Formula & Symmetry & Theory & Remark & Formation energy [eV per atom] \\
\hline
AsNO & P32 & r2SCAN+D3(BJ) & doubtful: it includes the strain energy of another functional's geometry & -0.22 \\